Computed values

Ta4WRu3 in No. 139, neutral point defect V_Ru (14-fold site), 32-atom cell, from the pure elements by r2SCAN-L (remark: doubtful: it includes the strain energy of another functional's geometry) → defect formation energy 1.8 eV
Au6Cu3Ga2 in No. 2, neutral point defect Au_Ga, 33-atom cell, from the pure elements by LDA (remark: doubtful: it includes the strain energy of another functional's geometry) → defect formation energy 0.6 eV
Hg2Zn2Se3Te in P-4m2, neutral F interstitial, 32-atom cell, from the pure elements by N12 (remark: doubtful: it includes the strain energy of another functional's geometry) → defect formation energy -1.8 eV
Ti3CuAl2 in No. 10, neutral point defect V_Al (site 2 of 3), 24-atom cell, from the pure elements by HSE06 (remark: doubtful: it includes the strain energy of another functional's geometry) → defect formation energy 3.0 eV
LaRuNAs in P4/nmm, neutral La vacancy, 32-atom cell, from the pure elements by HSE06 (remark: doubtful: it includes the strain energy of another functional's geometry) → defect formation energy 4.7 eV
Ni2ZnAl2 in No. 127, neutral point defect Ni_Zn, 30-atom cell, from the pure elements by r2SCAN → defect formation energy 0.0 eV
CoAgCu3 in No. 107, neutral point defect Ag_Co, 25-atom cell, from the pure elements by PBEsol → defect formation energy 0.1 eV
ordered Mg0.25Cd0.5Zn0.25Se in No. 111, neutral point defect V_Mg, 32-atom cell, from the pure elements by LDA (remark: doubtful: it includes the strain energy of another functional's geometry) → defect formation energy 4.9 eV
NbRhCo2 in No. 123, neutral point defect V_Rh, 32-atom cell, from the pure elements by r2SCAN+SOC → defect formation energy 2.9 eV
W3Cr2N5 in P-6m2, neutral N vacancy (next to 6 W), 40-atom cell, from the pure elements by rMS-RPBEl (remark: doubtful: it includes the strain energy of another functional's geometry) → defect formation energy -0.6 eV
FeCoHfSi2 in I-4m2, neutral Si-on-Co antisite, 25-atom cell, from the pure elements by PBEsol → defect formation energy 1.7 eV
YSc6GaN8 in No. 25, neutral point defect N_i, 32-atom cell, from the pure elements by PBEsol → defect formation energy 1.7 eV
Ga6Al2NP7 in No. 8, neutral point defect Al_i, 48-atom cell, from the pure elements by PBEsol → defect formation energy 3.2 eV
Zr2MnIr2NiAl2 in No. 115, neutral point defect V_Ir (site 2 of 2), 32-atom cell, from the pure elements by PBEsol → defect formation energy 2.1 eV
Mn2FeGa in P4/mmm, neutral Mn-on-Ga antisite, 32-atom cell, from the pure elements by SevenNet-l3i5 (machine-learned potential) → defect formation energy 0.9 eV
SrSi2 in No. 166, neutral point defect V_Si (site 1 of 2), 24-atom cell, Si-rich by r2SCAN+SOC (remark: doubtful: it includes the strain energy of another functional's geometry) → defect formation energy 2.4 eV
CoNiW2P4 in P-3m1, neutral W vacancy, 32-atom cell, from the pure elements by r2SCAN → defect formation energy 2.6 eV
Ca3IrSn3 in No. 2, neutral point defect Ca_i, 28-atom cell, from the pure elements by PBEsol → defect formation energy 1.0 eV
IrRhNiAl3 in No. 156, neutral point defect V_Rh, 36-atom cell, from the pure elements by PET-OMat-S (machine-learned potential) → defect formation energy 1.6 eV
CaMg4Ag2 in No. 136, neutral point defect V_Mg, 28-atom cell, from the pure elements by SevenNet-l3i5 (machine-learned potential) → defect formation energy 0.8 eV
CaScAsO in Pmma, neutral As-on-Ca antisite, 32-atom cell, from the pure elements by HSE06 (remark: doubtful: it includes the strain energy of another functional's geometry) → defect formation energy 5.5 eV
Ca2MgPt7P3 in No. 119, neutral point defect Mg_i, 26-atom cell, from the pure elements by PET-OMAD-S (machine-learned potential) → defect formation energy 0.0 eV
CsTlBr2 in No. 166, neutral point defect Cs_Tl, 28-atom cell, from the pure elements by MACE-MPA-0 (machine-learned potential) → defect formation energy -1.8 eV
WTi2C2Si in No. 156, neutral point defect Si_W (3-fold site), 48-atom cell, from the pure elements by PBEsol → defect formation energy 1.6 eV
ZrPt3Se5Te3 in No. 156, neutral point defect V_Se (site 3 of 5), 36-atom cell, from the pure elements by optB88-vdW (remark: doubtful: it includes the strain energy of another functional's geometry) → defect formation energy 1.9 eV
CrIr3 in No. 194, neutral point defect V_Ir, 24-atom cell, Ir-rich by r2SCAN-L (remark: doubtful: it includes the strain energy of another functional's geometry) → defect formation energy 2.1 eV
Cu14ZnSn in No. 38, neutral point defect V_Cu (site 1 of 7), 48-atom cell, from the pure elements by r2SCAN → defect formation energy 1.2 eV
MgHf4InN2 in P-6m2, neutral Hf-on-In antisite, 32-atom cell, from the pure elements by HSE06 (remark: doubtful: it includes the strain energy of another functional's geometry) → defect formation energy 0.9 eV
Y4TeSe2 in No. 166, neutral point defect V_Se, 28-atom cell, from the pure elements by MACE-MPA-0 (machine-learned potential) → defect formation energy 4.0 eV
RhIn5 in No. 51, neutral point defect N_i, 24-atom cell, Rh-rich by r2SCAN → defect formation energy 1.1 eV
beta-InSe, neutral point defect V_In, 32-atom cell, Se-rich by MACE-MPA-0 (machine-learned potential) (remark: doubtful: it includes the strain energy of another functional's geometry) → defect formation energy 0.7 eV
La8AuZn2 in No. 2, neutral point defect V_Zn, 33-atom cell, from the pure elements by PET-MAD-S 1.6 (machine-learned potential) → defect formation energy 0.7 eV